First-principles data

r2SCAN+rVV10 with HSE06 band edges gives an yttrium dihydride (110) (Fm-3m) contact on cadmium sulfide (110) (F-43m) (remark: this method failed a lab check: a barrier's change between two metals on one substrate) an n-type SBH of 0.01 eV and a p-type SBH of 2.10 eV.

HSE06 gives Cu2O in Pn-3m a calculated fundamental gap including SOC of 1.96 eV. Experiment gives it a band gap of 2.17 eV (cuprite).